NiPSe (P2_13) | DFT-r2SCAN | volume: 15.4 Å³/atom
Ca2Pd5As2 (P4/mmm) | DFT-r2SCAN | electrons per atom (filled shells, Pd 4d): 9.4 | band centre from the Fermi level (filled shells, Pd 4d): -2.95 eV | electrons per atom (filled shells, As 4s): 1.6 | band centre from the Fermi level (filled shells, As 4s): -11.94 eV | electrons per atom (filled shells, As 4p): 3.8 | band centre from the Fermi level (filled shells, As 4p): -4.21 eV